DFT results

IrCo₂NiGa₄ (space group R3̄m), (101̄0) facet, 3.6 Å thick layer
functional: r2SCAN+rVV10
work function: 4.47 eV

CaYPt₂ (space group Amm2), (110) facet, 10.0 Å thick layer
functional: N12
work function: 2.95 eV